| crystal | space group | case | theory | remark | result |
|---|---|---|---|---|---|
| Co at the Σ9 (114)[1-10] symmetric tilt grain boundary in fcc Ir | - | substituting for Ir 2.7 Å from the boundary plane, one solute atom per 1.25 nm² | r2SCAN meta-GGA | this method missed its lab check | solute segregation energy, referenced to a substitutional site in bulk Ir (negative values favour segregation) -0.22 eV |
| atomic I coadsorbed with 11.9 preadsorbed F atoms per nm² on Rh(111) | - | simulation cell of 1.01 nm² in the surface plane | rev-vdW-DF2 | this method missed its lab check on clean surfaces | E_ads (negative if bound) -2.41 eV; shift in adsorption energy vs. the clean surface (positive if weaker) 0.98 eV |
| B substituting for Si at the Σ3 (111)[1-10] symmetric tilt grain boundary in diamond-cubic Si | - | q = 0, boundary area per solute 1.16 nm² | r2SCAN meta-GGA | not checked against measurements; a carrier is delocalized, so it depends on the cell's size | ΔE_seg for the most stable segregation site, bulk Si substitutional reference (negative = attractive) 0.00 eV |
| amorphous gallium zinc oxide with an atomic Ga:Zn ratio of 1:5 | - | Zn atom (bonded to 4 O; to 3 O without the defect; 3.98 Å from the defect) at an O vacancy (charge 0; the missing O was bonded to 1 Ga and 3 Zn; nearest metals Zn at 1.6 Å, Ga at 1.6 Å, Zn at 2.4 Å, Zn at 2.4 Å and Ga at 3.2 Å) | r2SCAN meta-GGA | such values missed their lab check; a learned potential made the glass | ⁶⁷Zn quadrupolar coupling constant C_Q -39.6 MHz; EFG asymmetry parameter η 0.74 |
| wurtzite GaN | - | substitutional Li on the Ga site adjacent to substitutional O on the N site (Li(Ga)–O(N)), charge 0, spin 1/2, about Cs symmetry, nucleus: N with 4 Ga at 1.95 Å, 3.0 Å from the atom with the most spin | r2SCAN on HSE06 geometries | in a test radical the isotropic part was over 25% off the all-electron value | isotropic hyperfine parameter A_iso of ¹⁴N 4.38 MHz; nitrogen-14 anisotropic hyperfine parameter (A∥ − a)/2 2.90 MHz |
| a-SiO2 slab with a surface OH concentration of 4.1 per nm² | - | reaction O-H* + O-Pd(hfac)* → (O)2Pd* + Hhfac (later ligand exchange; following O-H* + Pd(hfac)2 → O-Pd(hfac)* + Hhfac; the grafted Pd is bonded to one O and one OH of the surface), periodic cell with a 1.45 nm² cross section | r2SCAN+rVV10 | not checked against measurements; one patch of a glass that a learned potential made | reaction energy to the infinitely separated products, at the most favorable site found 2.89 eV |
| organosilicate glass (SiCOH) with CH2 as a quarter of its bridges (modelled as Si32C16O48H32) | - | reaction Si-O + CH3OH → Si-OCH3 + H-O of one molecule with one Si-O bond, at one 1.64 Å bond picked for a low product, with the attacked Si bonded to 3 O and 1 C, and the leaving O to 2 Si at an angle of 135° to the bond | PBE0-D3(BJ) on r2SCAN+rVV10 geometries | barely checked against measurements; the glass is a bond-switching model; probably about 0.2 eV too low, to judge by coupled cluster on molecules | transition-state energy relative to the gas-phase molecule and pristine glass 1.24 eV; activation energy relative to the molecule's lowest-energy state next to the bond 1.67 eV |
| bilayer of WSiGeN4 (N-Si-N-W-N-Ge-N from the bottom) with its upper layer shifted 5/12 of the cell's long diagonal from AbBcBbA AbBcBbA stacking | - | sites lettered from the bottom, anions in capitals, AbBcBbA BcCaCcB is at 1/3 | r2SCAN+rVV10 | not checked against measurements | energy relative to AbBcBbA BcCaCcB stacking 7.43 meV per unit cell; interlayer separation measured between the facing planes of atoms 2.988 Å; electrostatic potential offset between vacuum plateaus (top minus bottom) -933.3 mV |
| CH3(ads) on C54-TiSi2(111) (Si-term., 5.9 I/nm² preadsorbed) | - | simulation cell of 1.36 nm² in the surface plane | RPBE//rev-vdW-DF2 | the same calculation in rev-vdW-DF2 missed its lab check on clean surfaces; the layer has a lower arrangement that the search missed | E_ads (negative if bound) -1.36 eV; shift in adsorption energy vs. the clean surface (positive if weaker) 0.36 eV |
| HfO4Zr | Pc | substitutional Mg on the Hf site adjacent to substitutional Sr on the Hf site (Mg(Hf)–Sr(Hf)), polar orthorhombic phase, Hf and Zr in alternate (001) planes, charge -1, spin 1/2, about C1 symmetry, nucleus: Zr with 7 O at 2.04 to 2.50 Å, 3.46 Å from the atom with the most spin | DD-PBE0 on HSE06 geometries | this charge is never the stable one; the isotropic part lacks core polarization | axial hyperfine parameter b of ⁹¹Zr (defined by A∥ = a + 2b) -0.55 MHz |
| Ru(CH2CHCHCH2)(CO)3* → Ru(CO)3* + CH2CHCHCH2* on CO/Ru(0001) (CO precoverage = 7.5 nm⁻²) | - | simulation cell of 1.59 nm² in the surface plane | optB88-vdW//rev-vdW-DF2 | the same calculation in rev-vdW-DF2 missed its lab check on clean surfaces' barriers; the saddle has no imaginary mode on a rigid slab | Ea from the adsorbed reactant 1.39 eV; transition-state energy referenced to the vapour-phase reactant -1.45 eV |
| N2OSi2 | Cmc21 | substitutional B on the Si site adjacent to substitutional P on the Si site (B(Si)–P(Si)), charge -1, spin 1/2, about C1 symmetry, nucleus: N with 3 Si at 1.71 to 1.75 Å, 3.03 Å from the atom with the most spin | HSE06 hybrid DFT | this charge is never the stable one | atomic p spin population ρp (PAW sphere) 0.016 electrons |